{"compound": "a regular O atom near the interface of nitrided SiO2 on the polar faces of 4H-SiC", "system": "0.6 Å into the amorphous SiO2 from interface 2, the C face, (000-1), of 4H-SiC against nitrided SiO2, total charge +1, reaction: H in a bond of the channel → H on the interface's O", "method": "HSE06 + transition-state theory with a kT/h prefactor", "remark": "one path at one site in one model; not checked against measurements", "base-10 logarithm of the zero-point-corrected forward rate in s⁻¹ at 125 °C": -2.8, "base-10 logarithm of the zero-point-corrected forward rate in s⁻¹ at 400 °C": 3.8, "log10 of the reverse-reaction rate per second with zero-point vibrational energy correction, 125 °C": -14.8, "log10 of the reverse-reaction rate per second with zero-point vibrational energy correction, 400 °C": -3.2}